Simulation summary

Compound; System; Method; Remark; Enthalpy change from the free reactants at 298 K [kJ/mol]
product complex of the gas-phase ligand exchange Ni(acac)2 + AlH3 → NiH(acac) + AlH2(acac); "triplet; acac: acetylacetonate"; PBE0-D3(BJ)//ωB97X-D3(BJ); "not checked against measurements; a ground state's spin is unsure"; -177.4
reactant complex of the gas-phase reaction HfCp2Cl2 + Si(OH)2(OSiH3)2 → Hf(OSi(OH)(OSiH3)2)Cp2Cl + HCl; "singlet; second reactant: a molecular model of a geminal silanol; surface modeled: silica"; ωB97M-V//ωB97X-D3(BJ); not checked against measurements; -42.8
the reactant complex of the gas-phase reaction Al(CH3)3 + SiH3OSiOSiH3 → Al(Si(CH3)(OSiH3)2)(CH3)2; "singlet; second reactant: a molecular model of a twofold Si, which is a silylene; surface modeled: silica"; PW6B95-D3(BJ)//ωB97X-D3(BJ); not checked against measurements; -64.9
the product complex of the gas-phase ligand exchange MoF5 + AlH3 → MoHF4 + AlH2F; doublet; PW6B95-D3(BJ)//ωB97X-D3(BJ); not checked against measurements; -267.1
an intermediate of the gas-phase protolysis Pt(MeCp)(CH3)3 + HCOOH → Pt(HCOO)(MeCp)(CH3)2 + CH4; singlet, whose only reacting bonds are the old Pt-C and the new H-C; ωB97M-V//ωB97X-D3(BJ); not checked against measurements; 136.3
encounter complex in the gas-phase protolytic reaction of PtCl2(CO)2 with CH3OH yielding Pt(CH3O)Cl(CO)2 and HCl; 2S+1 = 1; PW6B95-D3(BJ)//ωB97X-D3(BJ); not checked against measurements; -22.8
intermediate species in the vapor-phase ligand exchange of Zn(C2H5)2 with Al(CH3)3 producing Zn(C2H5)(CH3) and Al(C2H5)(CH3)2; off-path singlet with both the original and the newly formed bonds; r2SCAN-D4//ωB97X-D3(BJ); not checked against measurements; -57.7
the reactant complex of the gas-phase ligand exchange MoH2Cp2 + Al(C2H5)3 → MoH(C2H5)Cp2 + AlH(C2H5)2; singlet; PW6B95-D3(BJ)//ωB97X-D3(BJ); not checked against measurements; -88.6